compound & case & theory & remark & result \\
\hline
amorphous oxide of In and Ga in the atomic ratio 3:1 & nearest metal to an H on metal at an O vacancy holding one H (charge -1; with two electrons trapped on metals) & HSE06 ΔSCF on r2SCAN geometries & not checked against measurements; a learned potential made the glass; most sites may ionize in a larger cell; some sites aren't minima in HSE06; most sites are probably less stable than at charge +1 & scatter (1σ) of the core-level In 3d binding-energy shift (over 7 sites where that is In) 0.39 eV \\
amorphous oxide of In and Zn in the atomic ratio 1:3 & metal with a share of the trapped electrons at interstitial H (charge -1; with two electrons trapped on metals) & HSE06 ΔSCF on r2SCAN geometries & not checked against measurements; a learned potential made the glass; most sites may ionize in a larger cell; most sites include a lasting rearrangement of the glass; most sites are probably less stable than at charge +1 & scatter (1σ) of the core-level In 3d binding-energy shift (over 25 sites where that is In) 0.25 eV \\
amorphous In-Zn oxide (In:Zn = 1:1) & metal atom (of those within 4 Å) whose 1s level changes most at interstitial H (charge +1) & HSE06 ΔSCF on r2SCAN geometries & not checked against measurements; a learned potential made the glass; some sites include a lasting rearrangement of the glass & scatter (1σ) of the core-level In 3d binding-energy shift (over 14 sites where that is In) 0.16 eV \\